{"compound": "BaTaNbO6", "space_group": "P-1", "method": "DD-r2SCANH with spin-orbit coupling", "computed electronic band gap [eV]": 4.90}